Calculated properties

## gold(001) on a titanium dioxide (101) (rutile type) substrate
r2SCAN+rVV10 with HSE06 band edges results
φ_Bn: 0.61 eV
lab value: Au on TiO2: Schottky barrier for electrons = 1 eV (film, approximate, air pressure lowered to 40 mbar, current-voltage)

## a-Zr0.8Ti0.2O1.22N0.52/gallium nitride heterojunction
r2SCAN with hybrid band edges results
remark: a learned potential made the glass
valence-band offset ΔE_v (barrier for holes): 0.253 eV

## crystalline vanadium nitride on top of a-ZrO2, with 7 interfacial O atoms per nm²
r2SCAN results
remark: a learned potential made the glass; this method failed its lab check
effective work function of the metal on the dielectric: 5.334 eV

## crystalline W3Ta on top of a-ZrO2, with 2 interfacial O atoms per nm²
r2SCAN with HSE06 band edges results
remark: a learned potential made the glass; doubtful
φ_Bp: 3.772 eV

## tetragonal CuMnAs(001) grown on tetragonal Ga2AsP(100) [zincblende (110)]
r2SCAN+rVV10 results
remark: this method failed a lab check: work of separation
work of separation: 2.09 J m-2

## amorphous SiO2/predominantly crystalline HfO2 with an oxide layer of 75% yttrium and 25% titanium
r2SCAN with HSE06's opening results
remark: a learned potential made the glass
calculated VBM-to-CBM gap of the slab: 4.658 eV

## Pm-3m CoAl(110) on Ia-3 Sc2O3(110)
r2SCAN+rVV10 results
d_min (film–substrate): 1.89 Å
interfacial dipole energy: 2.40 eV

## P63/m Si3N4(10-10) on Fm-3m Al(110), which rearranged
r2SCAN+rVV10 results
remark: this method missed its lab check
high-frequency relative permittivity ε_∞ of the film normal to the interface: 4.01

## Pm-3m AuZn(100) on Pnna GeAsSe(001)
r2SCAN+rVV10 results
remark: this method failed a lab check: work of separation
work of separation: 0.75 J m-2

## tetragonal InGaAs2(100) [zincblende (110)] grown on cubic titanium cobalt antimonide (110)
r2SCAN+rVV10 results
work of separation: 2.37 J m-2
d_min (film–substrate): 2.32 Å
interfacial dipole energy: 0.19 eV

## Cu(111) on ThO2(111) (fluorite structure)
r2SCAN+rVV10 results
remark: this method failed a lab check: a work of adhesion's change between two substrates
work of separation: 1.00 J m-2
adhesion energy W_ad (capped at twice the metal's surface energy): 1.00 J m-2
wetting angle: 118 degrees

## NbNi3 in contact with H-terminated diamond(110)
r2SCAN with HSE06 band edges results
remark: this method failed its lab check
φ_Bn: 4.36 eV
φ_Bp: 0.93 eV